BaTa₅Ni₃ intermetallic (space group C2/m) was studied in r2SCAN meta-GGA, where its largest atomic moment equals 0.05 μB, its magnetisation equals 0.00 T and its size of the spin polarisation at Fermi level equals 1 %.
SiSe (space group C2/m) was studied in r2SCAN+rVV10, where its formation energy equals -0.3 eV per atom.
the aluminum ruthenium oxide Al₂RuO₅ (space group P3̄m1) was studied in r2SCAN meta-GGA, where its density equals 4.15 g/cm³, its energy above competing phases equals 272 meV/atom, its cohesive energy equals 5.70 eV/atom and its states at Fermi level equals 0.18 per eV per atom.
Ag2TeO2 (space group P-1) was studied in r2SCAN+rVV10, where its net magnetic moment equals 0.0 μB per atom.
the cobalt titanium telluride CoTi₂Te₅ (space group P6₃/mmc) was studied in r2SCAN+rVV10 (remark: the magnetic order is undecided), where its largest atomic moment equals 0.82 μB, its magnetisation equals 0.00 T, its size of the spin polarisation at Fermi level equals 0.00 % and its lead of parallel spins over the best other order equals -1 meV per magnetic atom.
Within r2SCAN meta-GGA, HfIrZnAl (space group F-43m) is found to have a density of 12.30 g/cm³ and a cohesive energy of 5.37 eV/atom.
Li2Cu3O4 (space group C2/m) was studied in r2SCAN+U, where its formation energy equals -1.2 eV per atom.
Within DFT-LDA, Ta₃₀Ir₇Cu₃ intermetallic (space group Pmmm) (compare: mixture) is found to have a volume in LDA of 16.23 Å³ per atom and a formation energy in LDA of -0.301 eV per atom.
the yttrium indium hafnium telluride YInHfTe₅ (space group P1̄) was studied in r2SCAN+rVV10, where its density equals 6.15 g/cm³, its energy above competing phases equals 54 meV/atom, its cohesive energy equals 4.25 eV/atom and its states at Fermi level equals 0.09 per eV per atom.
Within r2SCAN+rVV10, TaCO₄ (space group I4₁/a) is found to have a formation energy of -2.3 eV per atom.
Within r2SCAN meta-GGA, the platinum iridium oxide PtIr₂O₆ (space group R3̄m) is found to have a calculated band gap of 0.0 eV.
Within r2SCAN meta-GGA, the lanthanum tantalum copper silicide LaTaCuSi (space group Amm2) is found to have a density of 8.42 g/cm³, an energy above competing phases of 147 meV/atom, a cohesive energy of 5.49 eV/atom and a states at Fermi level of 0.63 per eV per atom.
the lanthanum cobalt germanide LaCoGe (space group I4₁md) was studied in r2SCAN meta-GGA, where its density equals 6.85 g/cm³, its energy above competing phases equals 109 meV/atom, its cohesive energy equals 4.70 eV/atom and its states at Fermi level equals 0.61 per eV per atom.
Ca5Fe6O14 (space group R-3) was studied in HSE06 hybrid DFT, where its calculated band gap equals 3.4 eV.
Within r2SCAN+rVV10, the iridium tantalum oxide IrTaO₅ (space group P2₁/c) is found to have a formation energy of -1.9 eV per atom.
Within r2SCAN meta-GGA, the zirconium carbide Zr₉C (space group R3m) is found to have a volume of 22 Å³ per atom.
L12 Co₃Ta was studied in r2SCAN meta-GGA, where its largest atomic moment equals 0.84 μB, its magnetisation equals 0.45 T, its size of the spin polarisation at Fermi level equals 92 % and its lead of parallel spins over the best other order equals 25 meV per magnetic atom.
Within r2SCAN meta-GGA, SrRhAl intermetallic (space group P4/nmm) is found to have a density of 4.37 g/cm³, an energy above competing phases of 13 meV/atom, a cohesive energy of 4.37 eV/atom and a states at Fermi level of 0.36 per eV per atom.
AlCd₂AsS₂ (space group R3m) was studied in r2SCAN+rVV10, where its energy above competing phases equals 11 meV/atom.
the copper cobalt oxide CuCoO₂ (space group Pca2₁) was studied in r2SCAN+U, where its formation energy equals -0.8 eV per atom.
the lanthanum hafnium oxide LaHfO (space group P3̄) was studied in r2SCAN meta-GGA, where its volume equals 19 Å³ per atom.
Within r2SCAN with spin-orbit coupling in second variation, the manganese chromium vanadium telluride MnCr₂VTe₆ (space group R3̄) is found to have an orbital moment of the most magnetic atom in r2SCAN of 0.036 μB.
The (010) surface of Ca3TbAlTi3O12 (space group Ibca) was studied in r2SCAN meta-GGA, where its surface energy equals 1.2 J/m².
Within r2SCAN meta-GGA, the manganese arsenide Mn₃As (space group Pm3̄n) is found to have a largest atomic moment of 3.41 μB, a magnetisation of 0.69 T, a size of the spin polarisation at Fermi level of 15 % and a lead of parallel spins over the best other order of -113 meV per magnetic atom.
HBO2 (space group P212121) was studied in HSE06 hybrid DFT, where its calculated band gap equals 9.2 eV.
the chromium zinc nitride Cr₃Zn₂N (space group P4₁32) was studied in DFT (PBEsol), where its largest atomic moment equals 1.17 μB, its magnetisation equals 0.00 T, its size of the spin polarisation at Fermi level equals 5 % and its lead of parallel spins over the best other order equals -16 meV per magnetic atom.
Within PBEsol+DMFT at 600 K with a fixed double counting, paramagnetic, ScZr₂NbFe₈ intermetallic (space group P4̄m2) (double counting: fixed, bands: pbesol, kelvin: 600) is found to have a paramagnet's gap by DMFT of 0.0 eV, a mass enhancement by DMFT of 2.12, an electronic heat capacity coefficient γ by DMFT, per formula unit of 126.2 mJ/(mol K²), a paramagnet's largest lasting local moment along one axis by DMFT of 0.94 μB and a largest instantaneous local moment along one axis by DMFT of 2.03 μB.
Within r2SCAN meta-GGA, rocksalt YO is found to have a density of 6.32 g/cm³, a cohesive energy of 6.47 eV/atom and a states at Fermi level of 0.391 per eV per atom.
the niobium chromium gallium nitride Nb₆CrGa₃N₂ (space group R32) was studied in r2SCAN meta-GGA, where its volume equals 14 Å³ per atom.
Within r2SCAN meta-GGA, Fe2Rh (space group Pmma) is found to have a net magnetic moment of 2.3 μB per atom.
ZrZn₂GeN₄ (space group Pc) was studied in r2SCAN meta-GGA, where its formation energy equals -0.7 eV per atom.
the yttrium indium nitride YInN₂ (space group Fd3̄m) was studied in r2SCAN meta-GGA, where its net magnetic moment equals 0.0 μB per atom.